Computed values

Formula & Space group & Method & Result \\
\hline
NiLi$_2$O$_2$ & P$\bar{3}$m1, trigonal & WC & net magnetization 0.40 μ_B/atom \\
HfCo$_2$Si$_2$ & Fmmm, orthorhombic & DFT (r2SCAN) & length of lattice vector a 5.232 angstrom; unit-cell parameter b 5.233 angstrom; unit-cell parameter c 9.547 angstrom; density 8.959 g/cc; mean NN distance 2.347 angstrom; mean interatomic distance between silicon and its 5 nearest neighbouring atoms 2.240 angstrom \\